[r2SCAN, of the electrons alone, at long wavelengths] tetragonal Na2AlBS4 [I-4]: Δn = 0.020, refraction index = 2.069